We ran ωB97M-V//ωB97X-D3(BJ) on gaseous Sn(dmamp) (name: (1-dimethylamino-2-methyl-2-propoxo)tin) and found that its contribution of tin 5p atomic orbitals to the molecular orbital holding the excess electron in the rearranged anion is 92 %, its contribution of oxygen 2p atomic orbitals to the molecular orbital holding the excess electron in the rearranged anion is 6 % and its excess-electron orbital RMS radius, rearranged anion is 2.2 Å.
When gaseous Sn(O2CH)2 (name: bis(formato)tin) is calculated with ωB97M-V//ωB97X-D3(BJ), the contribution of tin 5p atomic orbitals to the molecular orbital holding the excess electron in the rearranged anion is 94 % and the excess-electron orbital RMS radius, rearranged anion is 2.0 Å.